Calculated properties

compound & symmetry & system & theory & remark & result \\
\hline
Cd1 Hg1 Mg2 Se4 & Cm & - & DFT-HSE06 & - & shortest interatomic distance d$_{min}$ 2.571 angstrom \\
Al3 Zn4 & P6$_{3}$/m & neutral Al antisite on the Zn site (next to 3 Al and 9 Zn), supercell size: 28 atoms, chemical potential limit: Al-rich & MS-PBEl & doubtful: it includes the strain energy of another functional's geometry & E$_{form}$ 0.1 eV \\
TiVRuSn & F-43m & - & DFT-r2SCAN & - & calculated bandgap energy 0.0 eV \\
F6 In1 Pt1 & P$\bar{1}$ & neutral In monovacancy, supercell of 32 atoms & DFT-PBEsol & - & mean outward relaxation of the nearest neighbours around the defect 0.346 angstrom; maximum displacement of a host atom from its unrelaxed position 1.020 angstrom \\
As1 Ge2 La4 Ni4 P1 & Imm2 & - & SevenNet-0 (machine-learned potential) & - & bulk modulus B 95 GPa \\
Al2 Mo1 Ru3 & P4/mmm & - & vdW-DF3-opt2 & - & density of electronic states g(E) within roughly 0.2 eV on either side of the Fermi level 0.648 states/eV per atom \\
CsCl-type ScAl & - & - & DFT-r2SCAN & - & bulk modulus B 82 GPa \\
Ba3Ca & P4/mmm & (110) surface, 13.5 Å film & DFT-HSE06 & - & workfunction 2.4 eV \\
NaOsF6 & C2 & - & optPBE-vdW & - & largest local magnetic moment (spin contribution) 2.193 μ_B \\
Be2 Hf1 & P6/mmm & (11$\bar{2}$0)-oriented surface, 7.5 Å thick film & DFT-PBEsol & - & workfunction 4.3 eV \\
N1 Te1 Ti3 & Cmcm & - & DFT-PBEsol & - & density of electronic states g(E) within roughly 0.4 eV on either side of the Fermi level 0.699 states/eV per atom \\
Ge1 In2 O6 Zn1 & R3 & substitutional Mg on the In site (site 1 of 2), substituted fraction x = 1/8 & DFT-PBEsol & doubtful & total spin moment per cell 0.468 μ_B; largest local magnetic moment (spin contribution) 0.027 μ_B \\
As1 In6 N2 P3 & P3m1 & substitutional C on the N site (site 2 of 2), substituted fraction x = 1/8 & DFT-r2SCAN & doubtful: the moment doesn't fit the electron count, so bands are partly filled on this k-mesh & total spin moment per cell 0.669 μ_B; largest local magnetic moment (spin contribution) 0.077 μ_B \\
PtTe2 & P-3m1 & Ge substituting for Te, 1 in 18 & SCAN+rVV10 & doubtful: it includes the strain energy of another functional's geometry & ΔE$_{sub}$ 0.2 eV \\
Al4 In1 P3 Sb2 & Cm & substitutional C on the P site (site 3 of 3), substituted fraction x = 1/9 & MACE-MPA-0 (machine-learned potential) & - & ΔE$_{sub}$ 1.8 eV \\
CdHgSeTe & P1 & P substituting for Te (site 2 of 3), 1 in 9 & DFT-r2SCAN & - & lattice constant a 4.464 angstrom; cell length b 8.979 angstrom; unit cell dimension c 9.968 angstrom; mean dopant–neighbour distance over the 4 closest atoms 2.496 angstrom; relative change in mean atomic volume -2.058 % \\
WC-type NbN & - & substitutional Cr on the Nb site, substituted fraction x = 1/18 & DFT-HSE06 & - & density of electronic states g(E) within roughly 0.4 eV on either side of the Fermi level 0.070 states/eV per atom \\
Mg3 Ni1 O4 & Cmmm & - & AK13 & - & largest local magnetic moment (spin contribution) 1.638 μ_B \\
Cd1 Li2 Sb1 & Fm$\bar{3}$m & (1 1 0)-oriented surface, 4.7 Å thick film & MS-PBEl & - & calculated bandgap energy 0.0 eV \\
Mg1 Pd1 Pt6 & Fm$\bar{3}$m & neutral Pt monovacancy, supercell of 32 atoms & SG4 & - & density of electronic states g(E) within roughly 0.4 eV on either side of the Fermi level 1.038 states/eV per atom \\
Cu1 Pd2 Pt6 & P$\bar{6}$m2 & substitutional Ir on the Pt site (next to 3 Pd and 9 Pt), 16.7% Ir doping & MN12-SX & - & density of electronic states g(E) within roughly 0.4 eV on either side of the Fermi level 0.711 states/eV per atom \\
Cr2 H4 K2 Mg1 O10 & P$\bar{1}$ & substitutional Br on the O site (site 3 of 5), substituted fraction x = 1/20 & PBE0 & - & calculated E$_{gap}$ (HOMO-LUMO) 3.297 eV; total spin moment per cell 1 μ_B; largest local magnetic moment (spin contribution) 0.803 μ_B \\
Ge2 Sb1 Te4 & C2/m & (1 1 0)-oriented surface, 7.8 Å thick film & PET-OMat-S (machine-learned potential) & - & surface energy σ 0.1 J m-2 \\
Co1 Si2 Zr3 & Pnma & (0 0 1)-oriented surface, 10.3 Å thick film & DFT-r2SCAN & - & mean NN distance 2.496 angstrom; separation of the film's two opposite outermost atomic planes 8.932 angstrom; shortest interatomic distance d$_{min}$ 2.257 angstrom \\
As2 Ge1 Mg1 & I$\bar{4}$2d & substitutional Ta on the Ge site, substituted fraction x = 1/8 & DFT-PBEsol & - & total spin moment per cell 0.973 μ_B; largest local magnetic moment (spin contribution) 0.369 μ_B \\
Ag1 Rh1 Te4 & P2/m & substitutional Cd on the Ag site, substituted fraction x = 1/4 & DFT-r2SCAN & - & ΔE$_{sub}$ -0.4 eV \\
Mg2Sn5 & P4/mbm & (101) surface, 7.7 Å film & DFT (LDA) & - & density of electronic states g(E) within roughly 0.2 eV on either side of the Fermi level 0.455 states/eV per atom \\
Ag1 Cu3 & - & (110)-cut slab, around 8 Å thick, {100} surface in the parent cubic setting, substitutional Pt on the outermost Ag sites & DFT-HSE06 & - & workfunction 4.7 eV \\
As1 Ga3 P2 & Cc & (0 1 0)-oriented surface, 11.7 Å thick film & HISS & - & calculated bandgap energy 2.0 eV \\
CdI2-type SiS2 & P-3m1 & Ge substituting for Si, 1 in 9 & HSEsol & - & calculated width of the largest electronic gap close to E$_{F}$ 1.938 eV; calculated E$_{gap}$ (HOMO-LUMO) 1.938 eV \\
Al2 Au2 Cu3 & C2/m & - & SCAN+rVV10 & - & density of electronic states g(E) within roughly 0.2 eV on either side of the Fermi level 0.260 states/eV per atom \\
Al3 Cu1 Y2 & P3m1 & (11$\bar{2}$0)-oriented surface, 6.6 Å thick film & HISS & - & workfunction 3.9 eV \\